{"compound": "C54 Si2Ti", "space_group": "Fddd", "system": "at 6 gigapascals", "method": "DFT (PBEsol)", "lowest ω_opt(Γ) (< 0 if imaginary) [cm⁻¹]": 198.1}
{"compound": "La2NiSiO6", "space_group": "P4/mmm", "method": "DFT-LDA", "remark": "doubtful: it includes the strain energy of another functional's geometry", "ΔEf [eV atom⁻¹]": -2.96}
{"compound": "Al3O6Sc", "space_group": "R3", "method": "DFT (PBE)", "calculated energy gap [eV]": 5.09}
{"compound": "MoS4Ta", "space_group": "P-6m2", "system": "+2.4% (0001) biaxial strain", "method": "PBE+D3(BJ)", "cell volume per atom [A^3/atom]": 18.8}